| Compound | Case | Theory | Remark | Zn 2p3/2 binding energy (referenced to the vacuum level of the adsorbate-free surface, calibrated to one measured line) [eV] |
|---|---|---|---|---|
| clean wurtzite ZnO(10-10) | surface Zn atom (bonded to H and 3 O; 0.9 Å below the adsorbate-free surface's top heavy atom) beside the adsorbed product of the step SiH3* → SiH2* + H* (earlier: SiH3(NiPr2) dissociates at its bond to NiPr2), areal coverage of 0.75 per square nanometer | r2SCAN ΔSCF on r2SCAN+rVV10 geometries | its lab check passed, but had no case like this; its calibration, in a metal, may not carry over; the product may have lower forms | 1026.64 |